Zn at the Σ11 (113)[1-10] symmetric tilt grain boundary in fcc Rh (substituting for Rh, 1.19 solute atoms per nm²) was studied in r2SCAN + Landauer transport (remark: this method missed its lab check on pure metals' clean boundaries; may not be converged), where its excess specific resistance relative to the clean boundary equals 0.047 fΩ m², its area-specific resistance equals 0.241 fΩ m², its mean electron reflectance equals 36.3 % and its conductance per area from the Landauer formula equals 1.505 ×10¹⁵ S/m².

Co at the (10-13)[1-210] symmetric tilt grain boundary in hcp Ru (substituting for Ru, 4.5 solute atoms per nm²) was studied in PBEsol + Landauer transport (remark: the same calculation in r2SCAN missed its lab check on pure metals' clean boundaries; the functionals differ widely on the added resistance; what a magnetic solute adds depends strongly on the functional; the functionals differ on the solute's moment; may not be converged), where its excess specific resistance relative to the clean boundary equals 0.042 fΩ m², its area-specific resistance equals 0.362 fΩ m², its mean electron reflectance equals 38.8 % and its conductance per area from the Landauer formula equals 1.071 ×10¹⁵ S/m².

Within r2SCAN + Landauer transport, S substituting for Si at the Σ3 (112)[1-10] symmetric tilt grain boundary in fluorite CoSi2 (0.96 solute atoms per nm²) (remark: this method missed its lab check on pure metals' clean boundaries; may not be converged) is found to have an excess specific resistance relative to the clean boundary of -0.26 fΩ m², an area-specific resistance of 1.45 fΩ m², a mean electron reflectance of 54.0 % and a conductance per area from the Landauer formula of 0.3728 ×10¹⁵ S/m².

interstitial O at the asymmetric 48.9° grain boundary (1 -4 0)/(-10 -2 7) (Σ51) in bcc Mo (site ranked 36 of 121 from the most stable by a learned potential, 0.81 solute atoms per nm²) was studied in LAK + Landauer transport (remark: the same calculation in r2SCAN missed its lab check on pure metals' clean boundaries), where its excess specific resistance relative to the clean boundary equals 0.056 fΩ m², its area-specific resistance equals 1.12 fΩ m², its mean electron reflectivity seen from the (1 $\bar{4}$ 0) grain equals 57.7 %, its mean electron reflectivity seen from the ($\bar{1}$0 $\bar{2}$ 7) grain equals 55.7 % and its conductance per area from the Landauer formula equals 0.5056 ×10¹⁵ S/m².

Within PBEsol + SOC + Landauer transport, S at the Σ11 (113)[1$\bar{1}$0] symmetric tilt grain boundary in fcc Ir (substituting for Ir, 1.17 solute atoms per nm²) (remark: the same calculation in r2SCAN missed its lab check on pure metals' clean boundaries; may not be converged) is found to have an excess specific resistance relative to the clean boundary of 0.054 fΩ m², an area-specific resistance of 0.382 fΩ m², a mean electron reflectance of 42.5 % and a conductance per area from the Landauer formula of 1.114 ×10¹⁵ S/m².

(011)-twinned MnP-type NiSi with Ni replaced by S at the twin boundary (3.01 solute atoms per nm²) was studied in r2SCAN + Landauer transport (remark: this method missed its lab check on pure metals' clean boundaries; the solute changed the boundary's structure; may not be converged), where its excess specific resistance relative to the clean boundary equals 0.75 fΩ m², its area-specific resistance equals 2.59 fΩ m², its mean electron reflectance equals 59.3 % and its conductance per area from the Landauer formula equals 0.2289 ×10¹⁵ S/m².

bcc W asymmetric Σ27 35.4° (1 $\bar{4}$ 1)/($\bar{1}$1 $\bar{4}$ 5) grain boundary with interstitial O (site ranked 46 of 88 from the most stable by a learned potential, 0.78 solute atoms per nm²) was studied in r2SCAN + Landauer transport (remark: this method missed its lab check on pure metals' clean boundaries; it moved off that site as it relaxed), where its excess specific resistance relative to the clean boundary equals 0.078 fΩ m², its area-specific resistance equals 1.53 fΩ m², its mean electron reflectivity seen from the (1 $\bar{4}$ 1) grain equals 57.2 %, its mean electron reflectivity seen from the ($\bar{1}$1 $\bar{4}$ 5) grain equals 56.2 % and its conductance per area from the Landauer formula equals 0.3706 ×10¹⁵ S/m².

C substituted for Si at the (101) twin boundary in TiSi$_{2}$ (C54 structure) (2.49 solute atoms per nm², with a the shortest axis and c the longest) was studied in r2SCAN + Landauer transport (remark: this method missed its lab check on pure metals' clean boundaries; may not be converged), where its excess specific resistance relative to the clean boundary equals 0.29 fΩ m², its area-specific resistance equals 1.27 fΩ m², its mean electron reflectance equals 45.0 % and its conductance per area from the Landauer formula equals 0.3539 ×10¹⁵ S/m².

Within PBEsol + Landauer transport, Al substituting for Ru at the Σ9 (221)[1-10] symmetric tilt grain boundary in CsCl-type RuAl (1.25 solute atoms per nm²) (remark: the same calculation in r2SCAN missed its lab check on pure metals' clean boundaries; may not be converged) is found to have an excess specific resistance relative to the clean boundary of 0.246 fΩ m², an area-specific resistance of 1.07 fΩ m², a mean electron reflectance of 59.5 % and a conductance per area from the Landauer formula of 0.5583 ×10¹⁵ S/m².

O_i at the θ-CuAl$_{2}$ (101)[010] STGB (1.08 solute atoms per nm²) was studied in r2SCAN + Landauer transport (remark: this method missed its lab check on pure metals' clean boundaries; a lower structure of the clean boundary exists), where its excess specific resistance relative to the clean boundary equals 0.066 fΩ m², its area-specific resistance equals 0.735 fΩ m², its mean electron reflectance equals 41.8 % and its conductance per area from the Landauer formula equals 0.5685 ×10¹⁵ S/m².

Ta-decorated Σ5 (210)[001] symmetric tilt GB in face-centred cubic Cu (substituting for Cu, 1.17 solute atoms per nm²) was studied in r2SCAN + Landauer transport (remark: this method missed its lab check on pure metals' clean boundaries; may not be converged), where its excess specific resistance relative to the clean boundary equals 0.257 fΩ m², its area-specific resistance equals 0.398 fΩ m², its mean electron reflectance equals 31.6 % and its conductance per area from the Landauer formula equals 0.7923 ×10¹⁵ S/m².

Within LAK + Landauer transport, the Σ5 (210)[001] symmetrical tilt grain boundary of CsCl-type NiAl with interstitial hydrogen (2.73 solute atoms per nm²) (remark: the same calculation in r2SCAN missed its lab check on pure metals' clean boundaries; may not be converged) is found to have an excess specific resistance relative to the clean boundary of 0.046 fΩ m², an area-specific resistance of 0.897 fΩ m², a mean electron reflectance of 47.7 % and a conductance per area from the Landauer formula of 0.5313 ×10¹⁵ S/m².

the Si-doped Σ3 (112)[1$\bar{1}$0] symmetric tilt grain boundary of fcc Al (substituting for Al, 1.28 solute atoms per nm²) was studied in PBEsol + Landauer transport (remark: the same calculation in r2SCAN missed its lab check on pure metals' clean boundaries; the solute changed the boundary's structure; may not be converged), where its excess specific resistance relative to the clean boundary equals -0.021 fΩ m², its area-specific resistance equals 0.275 fΩ m², its mean electron reflectance equals 29.1 % and its conductance per area from the Landauer formula equals 1.059 ×10¹⁵ S/m².

Within r2SCAN + Landauer transport, Al_Mo at the (112)[1$\bar{1}$0] STGB in C11b MoSi$_{2}$ (4.89 solute atoms per nm²) (remark: this method missed its lab check on pure metals' clean boundaries; may not be converged; sensitive to the cell, as the crystal has few channels) is found to have an excess specific resistance relative to the clean boundary of -2.8 fΩ m², an area-specific resistance of 12.1 fΩ m², a mean electron reflectance of 61.2 % and a conductance per area from the Landauer formula of 0.05058 ×10¹⁵ S/m².

Within PBEsol + Landauer transport, substitutional Ni on Al sites at the Σ5 (210)[001] STGB in L1₂ Al$_{3}$Sc (0.89 solute atoms per nm²) (remark: the same calculation in r2SCAN missed its lab check on pure metals' clean boundaries; may not be converged) is found to have an excess specific resistance relative to the clean boundary of 0.39 fΩ m², an area-specific resistance of 1.87 fΩ m², a mean electron reflectance of 52.0 % and a conductance per area from the Landauer formula of 0.2776 ×10¹⁵ S/m².